Simulation summary

At the LDA level, a parallel bilayer of MoSe2 on WSe2 midway between AbA BcB and AbA CaC stacking (registry given bottom first, anions in caps, strained to a shared lattice constant a, symmetric dual-gate FET doping, electronic T = 300 K, frozen ions) (remark: not checked against measurements) shows an electronic free energy vs. AbA BcB stacking at 3×10¹³ e⁻/cm² of 19.74 meV per unit cell.